Simulation summary

The bound vacancy–fluorine pair in titanium in P6$_3$/mmc, No. 194 (F adjacent to 5 Ti) was studied in r²SCAN (remark: not checked against measurements), where its binding energy of interstitial F to the vacancy (positive if they attract, without zero-point energy) equals 0.64 eV and its binding energy of interstitial F to the vacancy (positive if they attract, with zero-point energy) equals 0.64 eV.